Simulation summary

## PbCdI4 in No. 12, nanosheet, 1 layer
vdW-DF-cx results
remark: doubtful: it includes the strain energy of another functional's geometry
formation energy per atom: -0.89 eV per atom

## Co3Zn in No. 187
MS-PBEl results
formation energy per atom: 0.00 eV per atom